crystal & system & functional & remark & result \\
\hline
interstitial H near the interface of SiO2 on Si0.75Ge0.25(110) strained to Si & 0.4 Å into the amorphous SiO2 from interface 1, bonded to 1 Si at charge +1, bonded to 1 Si at charge -1 & HISS & one site in one model; a metastable level in HSE06; its rebonding leaves an atom further out short of a bond; the same calculation in HSE06 missed its lab check & defect transition level (0/-1) above E_V of Si0.75Ge0.25 0.23 eV \\
near-interface Si vacancy, HfO2/SiO2 on (001) Si0.75Ge0.25 strained to the Si lattice & 3.1 Å into the Si0.75Ge0.25 from interface 4, the lower (001) face of Si0.75Ge0.25 against SiO2, at a site bonded to 2 Ge + 2 Si & HSE06 & one site in one model; not converged with the cell's size; this method missed its lab check & defect transition level (-1/-2) above E_V of Si0.75Ge0.25 0.67 eV; energy from the -1/-2 defect transition level up to the Si0.75Ge0.25 CBM 0.25 eV; E(-1/-2) − E_V, with E_V of amorphous HfO2 4.16 eV; trap level (-1/-2) below E_C of a-HfO2 1.40 eV; E(-1/-2) − E_V, with E_V of amorphous SiO2 4.73 eV; trap level (-1/-2) below E_C of a-SiO2 2.74 eV \\
N on Si's site near the interface of pseudomorphic Si0.75Ge0.25 on Si(001) & 2.4 Å into the Si0.75Ge0.25 from interface 1, at a site bonded to 4 Si & HSE06 & one site in one model; this method missed its lab check & defect transition level (+1/0) above E_V of Si0.75Ge0.25 0.16 eV; energy from the +1/0 defect transition level up to the Si0.75Ge0.25 CBM 0.75 eV; (+1/0) charge transition level above the Si VBM 0.42 eV; (+1/0) charge transition level below the CBM of Si 0.70 eV; defect transition level (0/-1) above E_V of Si0.75Ge0.25 0.60 eV; energy from the 0/-1 defect transition level up to the Si0.75Ge0.25 CBM 0.32 eV \\